Computed values

HfTaPdSb3 (space group I212121) by LDA -> E$_{form}$ -0.4 eV atom⁻¹
intermetallic TiIrPt (space group P6$_3$/mmc) by OFR2 (remark: doubtful: it includes the strain energy of another functional's geometry) -> E$_{form}$ -0.8 eV atom⁻¹
NaSbS$_2$ (space group R3m) by RPA@r2SCAN -> E$_{form}$ -0.8 eV atom⁻¹
NiCuGaAl (space group F-43m) by optB88-vdW -> E$_{form}$ -0.3 eV atom⁻¹
In$_3$AlAs$_2$Sb$_2$ (space group Pmm2) by SCAN (remark: doubtful: it includes the strain energy of another functional's geometry) -> E$_{form}$ -0.3 eV atom⁻¹
Sc2TiZn3 (space group Cmmm) by MACE-MPA-0 (machine-learned potential) -> E$_{form}$ -0.3 eV atom⁻¹
Y$_2$Ni$_2$Te (yttrium nickel telluride) (space group P$\bar{6}$m2) by HSE -> E$_{form}$ -0.9 eV atom⁻¹
Cd$_2$ZnSe$_2$Te (space group I$\bar{4}$m2) by GGA-PBEsol -> E$_{form}$ -0.5 eV atom⁻¹
VHfCN (space group I$\bar{4}$m2) by GGA-PBEsol -> E$_{form}$ -1.0 eV atom⁻¹
CsVOBr$_4$ (space group C2) by r²SCAN -> E$_{form}$ -1.6 eV atom⁻¹
intermetallic W$_3$Mo$_3$Rh$_2$ (space group P$\bar{4}$m2) by r2SCAN+SOC -> E$_{form}$ 0.2 eV atom⁻¹
W$_4$GeSi$_7$ (space group P4mm) by rev-vdW-DF2 -> E$_{form}$ -0.3 eV atom⁻¹
intermetallic Mn$_2$FeAl (space group P4/mmm) by AM05 -> E$_{form}$ -0.1 eV atom⁻¹
YScAl2O6 (space group R-3) by SevenNet-l3i5 (machine-learned potential) -> E$_{form}$ -3.1 eV atom⁻¹
Ag$_2$TeS$_3$ (space group Cc) by GGA-PBEsol -> E$_{form}$ 0.0 eV atom⁻¹
Na2TeO4 (space group I4/mmm) by mBEEF -> E$_{form}$ -1.6 eV atom⁻¹ [lab value: Na2TeO4 (phase not stated): formation enthalpy -313 kcal/mol (298 K)]
Pb4Te2Br3Cl (space group Cm) by r2SCAN+rVV10 -> E$_{form}$ -0.9 eV atom⁻¹
InGa$_3$P$_2$Bi$_2$ (space group Amm2) by optB86b-vdW (remark: doubtful: it includes the strain energy of another functional's geometry) -> E$_{form}$ 0.0 eV atom⁻¹
LaIr3Ge2 (space group P6/mmm) by PET-OMat-S (machine-learned potential) -> E$_{form}$ -0.7 eV atom⁻¹
intermetallic NbTaWMo (space group Cmm2) by r²SCAN -> E$_{form}$ -0.1 eV atom⁻¹
intermetallic BaCu (space group R$\bar{3}$m) by vdW-DF2 -> E$_{form}$ -0.2 eV atom⁻¹
PbZn$_3$Te$_4$ (lead zinc telluride) (space group P$\bar{4}$3m) by TM -> E$_{form}$ -0.2 eV atom⁻¹
intermetallic CaLaCuGa (space group F$\bar{4}$3m) by MS2 -> E$_{form}$ -0.3 eV atom⁻¹
intermetallic YCoAl$_2$ (space group Cmcm) by PET-OMat-S (machine-learned potential) -> E$_{form}$ -0.5 eV atom⁻¹
Bi2Sb4O8Se (space group P-1) by HSE -> E$_{form}$ -1.1 eV atom⁻¹
AuCrSe2 (space group R3m) by PET-OMat-S (machine-learned potential) -> E$_{form}$ -0.2 eV atom⁻¹
LaAg4Zn (space group Cmmm) by r²SCAN -> E$_{form}$ -0.2 eV atom⁻¹
BaSrW2O8 (space group I-4m2) by r²SCAN -> E$_{form}$ -2.8 eV atom⁻¹
RhPt3 (space group Pmmm) by r²SCAN -> E$_{form}$ 0.0 eV atom⁻¹
TiZrCGe (space group P$\bar{6}$m2) by HSE -> E$_{form}$ -0.9 eV atom⁻¹
SrYAgSe$_3$ (strontium yttrium silver selenide) (space group Cmcm) by PET-MAD-S 1.6+D3(BJ) (machine-learned potential) -> E$_{form}$ -1.8 eV atom⁻¹
La3AuIn2 (space group P4/mmm) by GGA-PBEsol -> E$_{form}$ -0.6 eV atom⁻¹